First-principles data

| Crystal | Space group | Functional | R(450 nm) [%] | R(550 nm) [%] | R(633 nm) [%] | R(650 nm) [%] |
|---|---|---|---|---|---|---|
| FePd₂ | I4/mmm | r²SCAN | 59 | 64 | 66 | 66 |
| Sb₄TeY₅ | I4/m | r2SCAN+rVV10 | 37 | 38 | 37 | 37 |
| Ga₄GeSr₂Zn₃ | P4̄m2 | r²SCAN | 56 | 55 | 58 | 58 |
| AgNSr₃ | Pm3̄m | r2SCAN+rVV10 | 27 | 21 | 18 | 17 |
| Nb3Al2 | P4/mbm | r²SCAN | 50 | 50 | 50 | 50 |
| BaCa2Ga2Ge2 | Immm | r²SCAN | 45 | 43 | 40 | 40 |
| Bi₂Pt₃S₂ | C2/m | r²SCAN | 44 | 49 | 51 | 51 |
| CaRh2P2 | P-3m1 | r²SCAN | 52 | 46 | 44 | 43 |
| Ca3Zn9Ge2 | Immm | r²SCAN | 59 | 66 | 66 | 66 |
| AuPd₂Sn₂ | P3̄m1 | r²SCAN | 63 | 65 | 64 | 65 |
| ordered ScGa₂.₅Al₀.₅ | Pbam | r²SCAN | 70 | 70 | 65 | 65 |
| RhSn₃Sr | I4mm | r²SCAN | 53 | 50 | 51 | 52 |